First-principles data

ωB97X-D3(BJ) predicts that gaseous Se(OH)(OtBu) (name: (tert-butoxo)(hydroxo)selenium) has a zero-point energy of 3.840 eV.
ωB97X-D3(BJ) gives gaseous Mg(SiMe3)Cl⁺ (doublet, cation of: chloro(trimethylsilyl)magnesium) a zero-point energy of 3.056 eV.
ωB97X-D3(BJ) gives gaseous P(NH2)(OtBu)2 (name: aminobis(tert-butoxy)phosphine) a zero-point energy of 7.680 eV.
ωB97X-D3(BJ) predicts that gaseous PMe2(OiPr) (name: isopropoxydimethylphosphine) has a zero-point energy of 4.772 eV.
ωB97X-D3(BJ) predicts that gaseous Y(OEt)3⁺ (doublet, cation of: triethoxoyttrium) has a zero-point energy of 5.659 eV.
ωB97X-D3(BJ) gives gaseous Co(NH2)(cod) (name: amido(1,5-cyclooctadiene)cobalt) a zero-point energy of 5.670 eV.
ωB97X-D3(BJ) gives gaseous Se(NEtMe)2⁻ (doublet, in loosely held pieces, anion of: bis(ethylmethylamido)selenium) a zero-point energy of 5.926 eV.
ωB97X-D3(BJ) gives gaseous Nb(iPr)F4 (name: tetrafluoro(isopropyl)niobium) a zero-point energy of 2.795 eV.
ωB97X-D3(BJ) predicts that gaseous LaCl2(NiPr2) (name: dichloro(diisopropylamido)lanthanum) has a zero-point energy of 5.352 eV.
ωB97X-D3(BJ) predicts that gaseous TiH(iPr)3 (name: hydridotriisopropyltitanium) has a zero-point energy of 7.711 eV.
ωB97X-D3(BJ) gives gaseous YH(NMe2)2⁺ (doublet, cation of: bis(dimethylamido)hydridoyttrium) a zero-point energy of 4.539 eV.
ωB97X-D3(BJ) gives gaseous Hf(allyl)(NMe2)3⁺ (doublet, cation of: (allyl)tris(dimethylamido)hafnium) a zero-point energy of 8.603 eV.
ωB97X-D3(BJ) predicts that gaseous NbCl5(NCMe)⁺ (doublet, cation of: (acetonitrile)pentachloroniobium) has a zero-point energy of 1.486 eV.
ωB97X-D3(BJ) predicts that gaseous Zr(SiH3)(NMe2)3⁺ (doublet, cation of: tris(dimethylamido)(silyl)zirconium) has a zero-point energy of 7.432 eV.
ωB97X-D3(BJ) gives gaseous GaH2(hmds)⁻ (doublet, anion of: (bis(trimethylsilyl)amido)dihydridogallium) a zero-point energy of 6.583 eV.
ωB97X-D3(BJ) predicts that gaseous YH(OiPr)2⁺ (doublet, rearranged, cation of: hydridodiisopropoxoyttrium) has a zero-point energy of 5.679 eV.